Ca<sub>6</sub>O<sub>4</sub>SeS (P-3m1, trigonal) / SevenNet-0 (machine-learned potential) (remark: without LO-TO splitting) / highest-frequency Γ mode without LO–TO splitting 392 cm^-1
PbSiCSn (Pmm2, orthorhombic) / PET-OMAD-S (machine-learned potential) / formation energy per atom 0.4 eV/atom
MoWSeTe<sub>3</sub> (P3m1, trigonal), -2.25% biaxial strain in the (0001) plane / HSE06@PBE / calculated band gap 1.0 eV
VGeSi (F222, orthorhombic) / LDA (remark: doubtful: it includes the strain energy of another functional's geometry) / formation energy per atom -0.3 eV/atom
In<sub>3</sub>NPAs (P3m1, trigonal) / PET-MAD-S 1.6 (machine-learned potential) / Hill shear modulus 30.60 GPa / Hill-averaged Young's modulus 80.78 GPa / second-order elastic constant C<sub>11</sub> 118.6 GPa / second-order elastic constant C<sub>12</sub> 51.52 GPa / second-order elastic constant C<sub>13</sub> 46.67 GPa / second-order elastic constant C<sub>33</sub> 148.6 GPa
AlGa<sub>3</sub>Sb<sub>3</sub>As (R3m, rhombohedral) / PBEsol / formation energy per atom -0.1 eV/atom
zirconium(IV) selenide (ZrSe<sub>2</sub>) (P-3m1, trigonal) / LDA (remark: without LO-TO splitting) / highest-frequency Γ mode without LO–TO splitting 255 cm^-1
NbZr<sub>3</sub>O<sub>8</sub> (Pmmm, orthorhombic) / r²SCAN / atomic volume 11 Å3/atom
cesium thallium trichloride (CsTlCl<sub>3</sub>) (Fm-3m, cubic) / MACE-MPA-0 (machine-learned potential) / atomic volume 36 Å3/atom
cubic perovskite calcium ruthenium trioxide, on the lattice of SrRuO3 / r²SCAN / density of states within about 0.2 eV of the Fermi energy 0.239 states/eV per atom / spin polarization near the Fermi level -60.40 % / largest on-site spin moment 1.644 μ_B
MgZn3O4 (Amm2), -1.2% uniaxial strain along [010] / PBEsol / maximum distance from O to its first-shell neighbors 1.983 Å / average transverse strain 0.433 %
IrCoNi2Si8 (P4mm) / PET-OMat-S (machine-learned potential) / second-order elastic constant C<sub>44</sub> 57.46 GPa / ν<sub>VRH</sub> 0.366 / longitudinal wave speed c<sub>L</sub> in a polycrystal 5.993 km s⁻¹ / transverse acoustic velocity v<sub>T</sub> in polycrystalline form 2.758 km s⁻¹ / Debye temperature from elastic wave velocities 386.5 K
LuSe (P63/mmc) / PBE (remark: doubtful: it includes the strain energy of another functional's geometry) / ΔE relative to the B1 phase 19.65 meV/atom
ordered Cd<sub>0.75</sub>Zn<sub>0.25</sub>S (Pm, monoclinic), +1% biaxial strain in the (001) plane / PBEsol / atomic volume 24 Å3/atom
GeHf2O6 (C2) / mBJ / calculated band gap 7.1 eV
Ga<sub>3</sub>InMg<sub>2</sub>O<sub>8</sub> (R-3m, rhombohedral), +1.6% biaxial strain in the (0001) plane / MACE-MPA-0 (machine-learned potential) / strain-induced change in total energy 5.485 meV/atom / half-trace of the in-plane stress tensor (compression negative) 4.723 GPa